r2SCAN+rVV10 on rescaled r2SCAN geometries predicts that a Cl_i center in Ta2N (P-31m) (host N forced off its site and replaced there by Cl, exposed to 1 bar Cl2 gas, compound formation suppressed) (remark: not checked against measurements; the lowest interstitial has a host atom off its site, which may take a high barrier to reach) has a log10 of the chlorine solubility (atoms per host atom) at 100 °C of -75.3, a log10 of the chlorine solubility (atoms per host atom) at 400 °C of -44.0 and a log10 of the chlorine solubility (atoms per host atom) at 800 °C of -29.5. r2SCAN+rVV10 on rescaled r2SCAN geometries predicts that a Cl_i center in OsAl (Pm-3m) (in equilibrium with Cl2 at 1 bar, compound phases excluded) (remark: not checked against measurements) has a log10 of the chlorine solubility (atoms per host atom) at 100 °C of -83.9, a log10 of the chlorine solubility (atoms per host atom) at 400 °C of -48.7 and a log10 of the chlorine solubility (atoms per host atom) at 800 °C of -32.3. PBEsol on rescaled r2SCAN geometries predicts that a Cl_i center in PtAl2 (Fm-3m) (in 1 bar HCl + 1 bar H2, provided no compound precipitates) (remark: not checked against measurements; a lower, broken-up form of the interstitial isn't counted) has a log10 of the chlorine solubility (atoms per host atom) at 100 °C of -43.9, a log10 of the chlorine solubility (atoms per host atom) at 400 °C of -25.7 and a log10 of the chlorine solubility (atoms per host atom) at 800 °C of -17.1. PBEsol on rescaled r2SCAN geometries gives a Cl_i center in AuAl2 (Fm-3m) (in 1 bar HCl + 1 bar H2, provided no compound precipitates) (remark: not checked against measurements) a log10 of the chlorine solubility (atoms per host atom) at 100 °C of -46.1, a log10 of the chlorine solubility (atoms per host atom) at 400 °C of -27.2 and a log10 of the chlorine solubility (atoms per host atom) at 800 °C of -18.3. PBEsol on rescaled r2SCAN geometries predicts that interstitial Cl in W (Im-3m) (under 1 bar each of HCl and H2, if no compound forms) (remark: not checked against measurements) has a log10 of the chlorine solubility (atoms per host atom) at 100 °C of -123.0, a log10 of the chlorine solubility (atoms per host atom) at 400 °C of -70.4 and a log10 of the chlorine solubility (atoms per host atom) at 800 °C of -45.9. r2SCAN+rVV10 on rescaled r2SCAN geometries gives a Cl_i center in Rh (Fm-3m) (in 1 bar HCl + 1 bar H2, provided no compound precipitates) (remark: not checked against measurements; the small cell strains the interstitial, raising its energy) a log10 of the chlorine solubility (atoms per host atom) at 100 °C of -89.8, a log10 of the chlorine solubility (atoms per host atom) at 400 °C of -52.2 and a log10 of the chlorine solubility (atoms per host atom) at 800 °C of -34.8. PBEsol on rescaled RPBE geometries predicts that Cl trapped at a vacancy in Ni (Fm-3m) (ferromagnetic, vacancies in equilibrium, under 1 bar each of HCl and H2, if no compound forms) (remark: not checked against measurements) has a log10 of the chlorine solubility (atoms per host atom) at 100 °C of -43.8, a log10 of the chlorine solubility (atoms per host atom) at 400 °C of -25.7 and a log10 of the chlorine solubility (atoms per host atom) at 800 °C of -17.2. RPBE on rescaled r2SCAN geometries predicts that a Cl_i center in Al3Sc (Pm-3m) (in 1 bar HCl + 1 bar H2, provided no compound precipitates) (remark: not checked against measurements) has a log10 of the chlorine solubility (atoms per host atom) at 100 °C of -62.2, a log10 of the chlorine solubility (atoms per host atom) at 400 °C of -36.2 and a log10 of the chlorine solubility (atoms per host atom) at 800 °C of -24.1. PBEsol on rescaled r2SCAN geometries gives a Cl_i center in RhAl (Pm-3m) (in 1 bar HCl + 1 bar H2, provided no compound precipitates) (remark: not checked against measurements; the small cell strains the interstitial, raising its energy) a log10 of the chlorine solubility (atoms per host atom) at 100 °C of -107.8, a log10 of the chlorine solubility (atoms per host atom) at 400 °C of -61.8 and a log10 of the chlorine solubility (atoms per host atom) at 800 °C of -40.4. r²SCAN gives interstitial Cl in TiSi2 (Fddd) (Cl takes a site of Si and pushes that atom out, under 1 bar each of HCl and H2, if no compound forms) (remark: not checked against measurements) a log10 of the chlorine solubility (atoms per host atom) at 100 °C of -64.0, a log10 of the chlorine solubility (atoms per host atom) at 400 °C of -37.7 and a log10 of the chlorine solubility (atoms per host atom) at 800 °C of -25.4.